First-principles data

crystal & symmetry & case & method & remark & result \\
\hline
ordered Sr0.5Ca0.5O2 & C2 & ε_biax = +1.5% in the (001) plane & DFT (PBEsol) & - & strain energy 2.385 meV/atom; mean in-plane normal stress in the tension-positive convention 2.064 GPa \\
K2HfCl2I4 & C2/m & -1.2% uniaxial strain along [001] & SevenNet-0 (machine-learned potential) & - & strain energy 0.237 meV/atom; longitudinal stress in uniaxial tension (+) or compression (−) -0.161 GPa \\
kesterite-type SnZnCu2Se4 & - & -3% axial strain along [001] at fixed cross-section & DFT (PBEsol) & - & strain energy 5.706 meV/atom; longitudinal stress in uniaxial tension (+) or compression (−) -2.735 GPa \\
BiScS2 & C2/c & ε_[010] = -1.6%, uniaxial & HSE06 hybrid DFT & doubtful & strain energy 1.802 meV/atom \\
Ba4O3 & P-43m & ε_biax = +1.2% in the (111) plane & MACE-MPA-0 (machine-learned potential) & - & strain energy 1.223 meV/atom; mean in-plane normal stress in the tension-positive convention 0.481 GPa \\
ZrPd2O6 & P-31m & +0.5% uniaxial strain along [1-100] & DFT (PBEsol) & - & strain energy 0.180 meV/atom; longitudinal stress in uniaxial tension (+) or compression (−) 1.036 GPa \\
β-Si3N4 & P63/m & ε_[0001] = -2%, uniaxial & SG4 & - & strain energy 6.761 meV/atom; longitudinal stress in uniaxial tension (+) or compression (−) -10.36 GPa \\
MoW2GeC4 & P3m1 & ε_biax = -1% in the (11-20) plane & PET-OMat-S (machine-learned potential) & - & strain energy 2.346 meV/atom; mean in-plane normal stress in the tension-positive convention -2.819 GPa \\
LiCsGeF6 & P312 & ε_biax = -3% in the (0001) plane & r2SCAN+rVV10 & - & strain energy 5.609 meV/atom; mean in-plane normal stress in the tension-positive convention -1.947 GPa \\
BiCa2Br & R-3m & ε_[0001] = +2%, uniaxial & DFT (PBEsol) & - & strain energy 0.963 meV/atom; longitudinal stress in uniaxial tension (+) or compression (−) 0.496 GPa \\
In2ZnSe4 & P-42m & ε_biax = -2% in the (001) plane & DFT (PBEsol) & - & strain energy 3.510 meV/atom; mean in-plane normal stress in the tension-positive convention -1.092 GPa \\
WCaO4 & I41/a & ε_[001] = -2%, uniaxial & r2SCAN meta-GGA & - & strain energy 1.936 meV/atom; longitudinal stress in uniaxial tension (+) or compression (−) -2.421 GPa \\
CaF2-type NiSi2 & - & ε_biax = +2.4% in the (111) plane & MACE-MPA-0 (machine-learned potential) & - & strain energy 10.54 meV/atom; mean in-plane normal stress in the tension-positive convention 5.093 GPa \\
W2SrO6 & C2/m & ε_biax = -0.5% in the (001) plane & r2SCAN meta-GGA & - & strain energy 0.719 meV/atom; mean in-plane normal stress in the tension-positive convention -1.562 GPa \\
wurtzite ZnTe & - & sheared by +2.25% between the [0001] and [1-100] axes & BEEF-vdW & - & strain energy 0.828 meV/atom; shearing stress 0.389 GPa \\
Sn2CaSe3 & Immm & sheared by +0.75% between the [001] and [010] axes & DFT-LDA & - & strain energy 0.088 meV/atom; shearing stress 0.145 GPa \\